Computed values

| formula | space group | method | real permittivity ε′ at 633 nm | dielectric loss factor ε″ at 633 nm wavelength |
|---|---|---|---|---|
| intermetallic Sc4Ga3Sn | Imm2 | r²SCAN | -0.68 | 16 |